CdAl4As4Se in R3m, temperature: 600; r²SCAN+rVV10; lattice thermal conductivity along c at 600 K by the Boltzmann equation in r2SCAN: 2.30 W/(m K)
zinc-blende gallium arsenide, temperature: 600; DFT-r2SCAN; lattice thermal conductivity along c at 600 K by the Boltzmann equation in r2SCAN: 19.43 W/(m K)
Al5Sb3Te3 in Pmm2, temperature: 600; r²SCAN+rVV10; lattice thermal conductivity along c at 600 K by the Boltzmann equation in r2SCAN: 3.02 W/(m K)
B3 aluminum arsenide, temperature: 600; DFT-r2SCAN; lattice thermal conductivity along c at 600 K by the Boltzmann equation in r2SCAN: 40.67 W/(m K)
tin diselenide (SnSe2) in Fd-3m, temperature: 600; DFT-r2SCAN; lattice thermal conductivity along c at 600 K by the Boltzmann equation in r2SCAN: 1.87 W/(m K)